First-principles data

Formula & Symmetry & System & Method & Remark & Isotropic ⁶⁹Ga hyperfine coupling a [MHz] & Axial ⁶⁹Ga hyperfine coupling b (A∥ = a + 2b) [MHz] \\
\hline
β-Ga2O3 & C2/m & Si on Ga's site next to Zn on Ga's site, charge +1, spin 1/2, on the Ga site with 4 O at a mean 1.84 Å and the Ga site with 4 O at a mean 1.84 Å, about C1 symmetry, nucleus: Ga with 4 O at 1.81 to 1.91 Å, 1.91 Å from the atom with the most spin & PBEsol on HSE06 geometries & the isotropic part lacks core polarization & -55.1 & -1.16 \\
wurtzite gallium mononitride & - & Al$_{Ga}$-Ca$_{Ga}$ pair, charge +1, spin 1, about C1 symmetry, nucleus: Ga with 4 N at 1.93 to 1.96 Å, 1.96 Å from the atom with the most spin & DD-PBE0 on HSE06 geometries & the isotropic part lacks core polarization & -48.4 & 1.17 \\